Simulation summary

| compound | symmetry | case | observed | theory | remark | result |
|---|---|---|---|---|---|---|
| CsRb2MnO4 | I-42m | - | - | HSE06 | - | calculated band-gap energy 3.76 eV |
| InNb₃ | Pm3̄n | +1.5% axial strain in the [110] direction | - | MS1 | - | electronic density of states near the Fermi level (within about 0.2 eV) 1.375 states/eV per atom |
| CoGeLa | P4/nmm | -0.75% biaxial strain parallel to (001) | - | mBEEF | - | net spin moment 0.13 Bohr magnetons per atom |
| L12 Rh₃V | - | +1.6% biaxial strain parallel to (001) | - | HSE06 | doubtful: the average over energy may be far from the value at the Fermi level itself, and can even change the other way | electronic density of states near the Fermi level (within about 0.2 eV) 0.367 states/eV per atom |
| Ag₂FeGeSe₄ | Pmn2₁ | - | Ag2FeGeSe4 (phase not stated): formation enthalpy -228.7 kJ/mol, or -0.2963 eV/atom (298 K, first of two phase regions, EMF of galvanic cells) | SevenNet-0 (machine-learned potential) | not the ground state | E_form -0.20 eV/atom |
| BaCuSO | Pmmm | +1.5% uniaxial strain along [001] | - | MACE-MPA-0 (machine-learned potential) | - | atomic volume 20.7 Å^3/atom |
| SSe₃SnTe₂Zr₂ | Cm | - | - | r2SCAN+D3(BJ) | - | atomic volume 27.9 Å^3/atom |
| MoTe₈Ti₂Zr | P2/m | - | - | HSEsol | - | largest on-site spin moment 2.208 μB |
| As₂Ni₃O₈ | P1̄ | - | - | r2SCAN | doubtful: the run may have ended in a false, metastable or unconverged electronic or spin state | largest on-site spin moment 1.690 μB |
| Fe₇InN₂ | Fm3̄m | - | - | LDA | - | net spin moment 0.99 Bohr magnetons per atom |
| Ba₂H₃In₃Si₃Sr | R3 | - | - | HSE06 | - | E_form -0.39 eV/atom |
| Fe2PtAl3 | P4/mmm | - | - | r2SCAN+rVV10 | doubtful: it includes the strain energy of another functional's geometry | E_form -0.45 eV/atom |